{"compound": "SiMe3(OH) adsorbed on Si0.5Ge0.5(100)-(2×1), with one H on each dimer atom", "system": "coverage 0.82 per nm², intact", "method": "r2SCAN+rVV10", "remark": "one random arrangement of the alloy", "min. nonbonded d(H···Ge), H in adsorbate, Ge in surface [Å]": 2.84, "largest Δd(Si-C) on adsorption [Å]": 0.010}